DFT results

Calculations on the point defect Sn_Zn (site 2 of 2) in Ti12AgZn3 in P4/mmm (1 of 6 replaced) with HSE06 yield a mean density of states in a window of roughly ±0.4 eV centred on E_F of 0.874 states/eV per atom.
Calculations on the V5GaAl2(100) surface in I4/mmm (d_slab = 7.3 Å) with HSE06 yield a calculated bandgap of 0.00 eV.
Calculations on MoNi2 in Cmcm with SevenNet-0 (machine-learned potential) yield a softest optical mode frequency at q = 0 (negative if unstable) of 109.1 cm-1.
With r2SCAN+SOC, we obtain for the (110) surface of Ca2LaY in P4mm (10.5 Å film) a mean density of states in a window of roughly ±0.2 eV centred on E_F of 1.359 states/eV per atom.
Calculations on RbCsAu4AsP in F222 with PET-OMAD-S (machine-learned potential) (remark: doubtful: it relaxed to a cell whose proportions differ from the given one's by over 8%) yield a volume of 31.6 A^3/atom.
With PET-MAD-S 1.6 (machine-learned potential), we obtain for RaCd2Sb2 in P-3m1 a modulus of rigidity (Hill average) of 16.92 GPa, a Hill-averaged Young's modulus of 44.49 GPa, an elastic constant C11 of 70.50 GPa, an elastic constant C12 of 21.22 GPa, an elastic constant C13 of 23.89 GPa and an elastic constant C33 of 82.36 GPa.
With LDA, we obtain for the point defect P_Ge (site 2 of 6) in PbSi5Ge6 in P3m1 (1 of 18 replaced) a mean density of states in a window of roughly ±0.4 eV centred on E_F of 0.197 states/eV per atom.
With SOGGA, we obtain for the RbKN4(010) surface in C2/m (d_slab = 4.4 Å) a calculated bandgap of 0.00 eV.
With r2SCAN, we obtain for HfZrGa6 in P4/mmm a lattice parameter along the a axis of 4.064 Å and a lattice parameter c of 8.204 Å.
With PET-OMAD-S (machine-learned potential), we obtain for Hf3ZrPd4Ge4 in Cm a modulus of rigidity (Hill average) of 58.20 GPa, a Hill-averaged Young's modulus of 153.7 GPa, a highest phonon frequency at q = 0 for the cell used in the calculation of 243.3 cm-1, a formation energy referenced to the P63mc phases of ZrPdGe and HfPdGe of -1.341 meV atom⁻¹, a Poisson's ratio from the Hill-averaged bulk and shear moduli of 0.320 and a longitudinal sound speed in the polycrystalline material of 4.501 km/s.
Calculations on ZrTeHI in R3m with rVV10 yield a ΔH_f of -0.93 eV/atom.
Calculations on Sn substituting for V (12-fold site) in V3B2 in P4/mbm (1 in 18) with HSE06 yield an energy of substitution of 2.91 eV.
Calculations on the point defect Li_Ag in La6AuAg in C2/m (1 of 4 replaced) with HSE06 yield an energy of substitution of 0.42 eV.
With r2SCAN, we obtain for the point defect V_Ba[0] in Ba2MgZn3Al4 in P-4m2 (30 atoms per supercell) a mean density of states in a window of roughly ±0.4 eV centred on E_F of 0.500 states/eV per atom.
With BEEF-vdW, we obtain for the Sc3Ru2Co(010) surface in Cmmm (d_slab = 6.6 Å) a mean density of states in a window of roughly ±0.2 eV centred on E_F of 1.156 states/eV per atom.
With PBEsol, we obtain for Mg4MnSTe4 in I-4 (remark: doubtful) an electron effective mass of 1.80 m₀.